Task: estimate the DFT-r2SCAN result for an O atom (bonded to 1 In, 2 Ga and 1 Zn; 3.64 Å from the defect) at interstitial H (charge -1; as a hydroxyl; nearest metals Ga at 2.5 Å, In at 2.7 Å, In at 2.9 Å, In at 2.9 Å and Zn at 3.0 Å) in amorphous InGaZnO4 (remark: such values missed their lab check; a learned potential made the glass; it may ionize in a larger cell; metals trap two of the electrons, and in HSE06 such forms are almost never as stable as charge +1; includes a lasting rearrangement of the glass).
Answer: NQCC C_Q for ¹⁷O 3.52 MHz and EFG asymmetry parameter η 0.34